Computed values

With r2SCAN+rVV10, we obtain for a Cr atom occupying a Cd lattice site (Cr_Cd) in wurtz-stannite Ag2CdSiS4 (1 in 4) a net spin moment of the cell of 4 μB and a largest spin moment on one atom of 3.347 μB.
Calculations on a neutral La vacancy in a sheet of LaTlI (24-atom cell) with DFT (PBEsol) (remark: doubtful) yield a net spin moment of the cell of 0.967 μB and a largest spin moment on one atom of 0.090 μB.